Simulation summary

a (101) superlattice of rutile TiO2 and SnO2, 2 and 1 cation planes in turn, stress-free, space group P21/c, the ideal rutile cell's axes | PBEsol on r²SCAN+rVV10 geometries (remark: this method missed its lab check; the rutile cell can't hold a distortion that may lower it) | electronic dielectric constant along a 5.75 | high-frequency dielectric constant along b 5.83 | ε_∞ (E ∥ c) 6.76
Al-doped rutile TiO₂ with 2 Al replacing Ti and 1 O vacancy per 16 formula units, lowest arrangement found, (110) film strained 50% of the way to the lattice of IrO2, space group Cm, the ideal rutile cell's axes a ≤ b | LDA (remark: the same calculation in PBEsol on the r2SCAN+rVV10 structure missed its lab check; the rutile cell can't hold a distortion that may lower it; for one orientation of the dopants) | electronic dielectric constant along a 6.38 | high-frequency dielectric constant along b 6.38 | ε_∞ (E ∥ c) 7.39
rutile-phase TiO₂, (111) film at +0.5% biaxial strain, space group C2, the ideal rutile cell's axes a ≤ b | PBEsol (remark: the same calculation in PBEsol on the r2SCAN+rVV10 structure missed its lab check; its symmetry isn't settled) | electronic dielectric constant along a 7.18 | high-frequency dielectric constant along b 7.18 | ε_∞ (E ∥ c) 8.76
perovskite CaTiO₃ supercell of 8 formula units with 1 Ti replaced by Ca and 1 O removed, lowest arrangement found, stress-free, space group P1, pseudocubic axes a ≤ b ≤ c | PBEsol (remark: the same calculation in PBEsol on the r2SCAN+rVV10 structure missed its lab check) | electronic dielectric constant along a 5.48 | high-frequency dielectric constant along b 5.30 | ε_∞ (E ∥ c) 5.40
SrZrO₃ with the perovskite structure, (110) film at 0% biaxial strain, space group P-1, pseudocubic axes a ≤ b | PBEsol (remark: the same calculation in PBEsol on the r2SCAN+rVV10 structure missed its lab check) | electronic dielectric constant along a 4.65 | high-frequency dielectric constant along b 4.68 | ε_∞ (E ∥ c) 4.68
anatase TiO2 with 1 In for Ti and 1 interstitial H in 8 formula units, lowest arrangement found, stress-free, space group Cm, the ideal anatase cell's axes a ≤ b | LDA (remark: the same calculation in PBEsol on the r2SCAN+rVV10 structure missed its lab check) | electronic dielectric constant along a 6.62 | high-frequency dielectric constant along b 5.92 | ε_∞ (E ∥ c) 5.82
CaHfO₃ with the perovskite structure, (001) film at -2% biaxial strain, space group P21/m, pseudocubic axes a ≤ b | LDA (remark: the same calculation in PBEsol on the r2SCAN+rVV10 structure missed its lab check) | electronic dielectric constant along a 4.51 | high-frequency dielectric constant along b 4.41 | ε_∞ (E ∥ c) 4.54
BaCeO₃ with the perovskite structure, stress-free, space group Pnma, pseudocubic axes a ≤ b ≤ c | LDA (remark: the same calculation in PBEsol on the r2SCAN+rVV10 structure missed its lab check) | electronic dielectric constant along a 5.44 | high-frequency dielectric constant along b 5.50 | ε_∞ (E ∥ c) 5.50
(001) MgO/CaO superlattice in the rock-salt structure, 1 and 1 cation planes in turn, stress-free, space group P4/mmm, pseudocubic axes a ≤ b | PBEsol on r²SCAN+rVV10 geometries (remark: this method missed its lab check) | electronic dielectric constant along a 3.71 | high-frequency dielectric constant along b 3.71 | ε_∞ (E ∥ c) 3.68
perovskite CaZrO3, (001) film at +2% biaxial strain, space group P21/m, pseudocubic axes a ≤ b | PBEsol on r²SCAN+rVV10 geometries (remark: this method missed its lab check) | electronic dielectric constant along a 4.71 | high-frequency dielectric constant along b 4.65 | ε_∞ (E ∥ c) 4.69
perovskite SrTiO3 with 1 Y for Ti and 1 Nb for Ti in 4 formula units, lowest arrangement found, stress-free, space group P1, pseudocubic axes a ≤ b ≤ c | PBEsol on r²SCAN+rVV10 geometries (remark: this method missed its lab check) | electronic dielectric constant along a 5.05 | high-frequency dielectric constant along b 5.06 | ε_∞ (E ∥ c) 5.07
perovskite-type SrTiO₃ in which calcium replaces 4 of the strontium atoms in 8 formula units, one quasi-random cell, (001) film at -3% biaxial strain, space group P42mc, pseudocubic axes a ≤ b | PBEsol (remark: the same calculation in PBEsol on the r2SCAN+rVV10 structure missed its lab check; for one orientation of the dopants) | electronic dielectric constant along a 5.71 | high-frequency dielectric constant along b 5.71 | ε_∞ (E ∥ c) 4.97
anatase TiO₂ co-doped with 2 Ga substituting for Ti and 2 interstitial Li per 8 formula units, lowest arrangement found, stress-free, space group P-1, the ideal anatase cell's axes a ≤ b | LDA (remark: the same calculation in PBEsol on the r2SCAN+rVV10 structure missed its lab check) | electronic dielectric constant along a 6.19 | high-frequency dielectric constant along b 5.81 | ε_∞ (E ∥ c) 5.53
TiO₂ in the rutile structure with Si occupying 1 of the Ti sites in 8 formula units, (101) film clamped to the lattice of IrO2, space group P-1, the ideal rutile cell's axes | LDA (remark: the same calculation in PBEsol on the r2SCAN+rVV10 structure missed its lab check) | electronic dielectric constant along a 6.89 | high-frequency dielectric constant along b 6.70 | ε_∞ (E ∥ c) 8.10
SrTiO₃ with the perovskite structure, (110) film at +0.5% biaxial strain, space group P1, pseudocubic axes a ≤ b | PBEsol on r²SCAN+rVV10 geometries (remark: this method missed its lab check; its symmetry isn't settled) | electronic dielectric constant along a 6.22 | high-frequency dielectric constant along b 6.21 | ε_∞ (E ∥ c) 6.06
perovskite SrTiO₃ supercell of 4 formula units with 2 Ti replaced by Al and 1 O removed, lowest arrangement found, stress-free, space group P4/mmm, pseudocubic axes a ≤ b ≤ c | PBEsol on r²SCAN+rVV10 geometries (remark: this method missed its lab check) | electronic dielectric constant along a 4.76 | high-frequency dielectric constant along b 4.76 | ε_∞ (E ∥ c) 5.02
rutile TiO₂ supercell (8 formula units) with 4 Al and 4 Sb substituting for Ti atoms, lowest arrangement found, stress-free, space group P-421m, the ideal rutile cell's axes a ≤ b | PBEsol on r²SCAN+rVV10 geometries (remark: this method missed its lab check) | electronic dielectric constant along a 4.01 | high-frequency dielectric constant along b 4.01 | ε_∞ (E ∥ c) 4.26
MgO:Be (rock salt, 2 Be_Mg in 16 f.u.), one quasi-random cell, (001) film clamped to the lattice of TiN, space group P1, pseudocubic axes a ≤ b | LDA (remark: the same calculation in PBEsol on the r2SCAN+rVV10 structure missed its lab check) | electronic dielectric constant along a 3.15 | high-frequency dielectric constant along b 3.17 | ε_∞ (E ∥ c) 3.13
Bi-doped rutile TiO₂ with 2 Bi replacing Ti and 1 O vacancy per 12 formula units, lowest arrangement found, stress-free, space group P1, the ideal rutile cell's axes a ≤ b | LDA (remark: the same calculation in PBEsol on the r2SCAN+rVV10 structure missed its lab check; the rutile cell is partly reconstructed; the rutile cell can't hold a distortion that may lower it) | electronic dielectric constant along a 6.73 | high-frequency dielectric constant along b 6.81 | ε_∞ (E ∥ c) 7.35
Al-doped rutile TiO₂ with 2 Al replacing Ti and 1 O vacancy per 8 formula units, lowest arrangement found, (100) film at -2% biaxial strain, space group P1, the ideal rutile cell's axes | PBEsol on r²SCAN+rVV10 geometries (remark: this method missed its lab check) | electronic dielectric constant along a 5.68 | high-frequency dielectric constant along b 5.46 | ε_∞ (E ∥ c) 6.52
(Be, F) co-doped rutile TiO₂ with 1 Be replacing Ti and 2 F replacing O in 8 formula units, lowest arrangement found, stress-free, space group Cm, the ideal rutile cell's axes a ≤ b | PBEsol (remark: the same calculation in PBEsol on the r2SCAN+rVV10 structure missed its lab check) | electronic dielectric constant along a 5.92 | high-frequency dielectric constant along b 5.84 | ε_∞ (E ∥ c) 7.18
rutile-type TiO₂ with 1 substitutional Be on the Ti sublattice and 2 interstitial H per 8-formula-unit cell, lowest arrangement found, stress-free, space group P1, the ideal rutile cell's axes a ≤ b | LDA (remark: the same calculation in PBEsol on the r2SCAN+rVV10 structure missed its lab check; the rutile cell is partly reconstructed) | electronic dielectric constant along a 6.28 | high-frequency dielectric constant along b 6.28 | ε_∞ (E ∥ c) 6.87
anatase (TiO₂)_8 containing 3 substitutional Ge at Ti positions, one quasi-random cell, stress-free, space group P2, the ideal anatase cell's axes a ≤ b | LDA (remark: the same calculation in PBEsol on the r2SCAN+rVV10 structure missed its lab check) | electronic dielectric constant along a 5.60 | high-frequency dielectric constant along b 5.60 | ε_∞ (E ∥ c) 5.55
TiO₂ in the rutile structure with Sn occupying 1 of the Ti sites in 8 formula units, (101) film clamped to the lattice of IrO2, space group P-1, the ideal rutile cell's axes | PBEsol on r²SCAN+rVV10 geometries (remark: this method missed its lab check; for one orientation of the dopants) | electronic dielectric constant along a 7.09 | high-frequency dielectric constant along b 6.85 | ε_∞ (E ∥ c) 8.09